Crystal, Symmetry, Theory, Nearest neighbours (Ir–Sn) [Å], Nearest neighbours (Sc–Ir) [Å], Nearest neighbours (Sr–Sn) [Å]
Ir4ScSn3Sr2, "P-4m2, #115", r²SCAN, 2.63, 2.70, 3.37